Computed values

Within LAK on r2SCAN geometries, an O atom (bonded to 2 Ga and 2 Zn; 3.18 Å from the defect) at an O vacancy holding one H (charge -1; as H on metal; the missing O was bonded to 2 Ga and 2 Zn; nearest metals Ga at 1.8 Å, Zn at 2.1 Å, Zn at 2.1 Å, Ga at 2.4 Å and Ga at 3.3 Å) in amorphous Ga-Zn oxide (Ga:Zn = 2:1) (remark: such values missed their lab check; a learned potential made the glass; metals trap two of the electrons; includes a lasting rearrangement of the glass) is found to have a ¹⁷O quadrupolar coupling constant C_Q of 2.15 MHz. Within HSE06 on r2SCAN geometries, an O vacancy with one H 2.1 Å away (charge 0; as H on metal; the missing O was bonded to 1 In, 1 Ga and 2 Zn; the metals nearest to the vacant site are Zn at 1.6 Å, Zn at 1.9 Å, In at 2.2 Å, Ga at 3.0 Å and Ga at 3.5 Å) in amorphous oxide with a metal composition of In:Ga:Zn = 1:1:2 (remark: not checked against measurements; a learned potential made the glass; it may ionize in a larger cell; this form is never the stable one in HSE06) is found to have a standard deviation of the complete electron paramagnetic resonance line shape from hyperfine coupling to indium, gallium and hydrogen nuclei of 25.3 mT, a second-moment width √M2 of the full In, Ga and H ESR hyperfine envelope omitting the nucleus with the largest share of M2 of 13.0 mT and a PR_spin (fraction of cell, ≈160 atoms) of 0.060.